Calculated properties

TiSi2O6 (C222), at 4 GPa | PBE | atomic volume 16 Å^3/atom
PbZnNCl (P3m1) | PBEsol | calculated smallest valence-to-conduction band gap at the same k-point 1.737 eV
Al₃PAs₂ (I4̄m2) | LDA (VWN) (remark: doubtful) | electron effective mass m* 0.33 m_0
lead hafnium niobium oxide (Pb₃HfNb₂O₉) (P4/mmm), under 10 GPa | r²SCAN | DOS within ~0.4 eV of E_F 0.271 states/eV per atom
ordered Si₀.₅Ge₀.₅ (Ama2), shear strain of +4.5% between the [001] and [010] directions | GW (G₀W₀@PBE) | calculated energy gap 0.4 eV [experiment: Si0.5Ge0.5 (alloy, amorphous): optical gap = 1.43 eV (film, hydrogenated a-Si,Ge:H, about 50 at.% Ge, magnetron sputtered, Tauc plot)]
Fe₃Co intermetallic (Cmmm), +1.6% axial strain along [100] at fixed cross-section | MACE-MPA-0 (machine-learned potential) | energy difference ΔE with respect to the unstrained lattice 2.768 meV per atom | uniaxial stress (tension positive) 4.645 GPa
rutile hafnium oxide (P4₂/mnm), +2% strain applied along the [110] axis | PBEsol | electron effective mass m* 0.71 m_0
delta-AuSn (P63/mmc) | SCAN | DOS within ~0.2 eV of E_F 0.301 states/eV per atom | average Fermi velocity 11.61 10⁵ m/s
ordered In₀.₅Ga₀.₅Te, atomically thin sheet | PBEsol (remark: without LO-TO splitting) | ω_max(Γ) 249 cm-1
cubic CsO₄Cl, +1.2% (111) biaxial strain | PBE | unit-cell parameter a 8.116 Å | ρ_calc 2.888 g/cm³ | average nearest-neighbor distance ⟨d_NN⟩ 1.790 Å | shortest Cs nearest-neighbour distance 3.408 Å | maximum first-shell Cs–neighbour separation r_max 3.443 Å | (111) out-of-plane strain -1.245 % [experiment: unstrained CsO4Cl (cubic KClO4 type, F-43m): a = 7.97 Å (form stable above about 220 C); unstrained CsO4Cl (orthorhombic, Pnma): density = 3.327 g/cm³ (277 K)]
vanadium ruthenium cobalt silicide (V₃RuCo₂Si₃) (Imm2), (001) biaxial strain, ε_∥ = +2.4%, ε_⊥ = 0 | PBEsol | average nearest-neighbor distance ⟨d_NN⟩ 2.369 Å | shortest Ru nearest-neighbour distance 2.346 Å | maximum first-shell Ru–neighbour separation r_max 2.535 Å
lutetium indium gallium oxide (LuIn₂GaO₆) (P6̄m2) | r²SCAN | atomic volume 13 Å^3/atom
SrCd2F6 (P-3m1) | PBEsol | bulk elastic modulus 94 GPa
LuMn4Al8 (I4/mmm), +2.4% shear strain between [110] and [001] | PBEsol | average nearest-neighbor distance ⟨d_NN⟩ 2.537 Å | shortest Lu nearest-neighbour distance 2.949 Å | maximum first-shell Lu–neighbour separation r_max 3.326 Å
sodium iron oxide (Na₄FeO₃) (Cc), +2% strain applied along the [001] axis | HSE06 | maximum local spin moment 3.579 Bohr magnetons
ZrPtSi2 (Pmma) | LDA | ρ_calc 8.949 g/cm³ | average nearest-neighbor distance ⟨d_NN⟩ 2.551 Å | unit-cell parameter a 7.322 Å | cell length b 3.638 Å | c lattice constant 4.771 Å | average distance from the Zr site to its 12 nearest neighbors 2.899 Å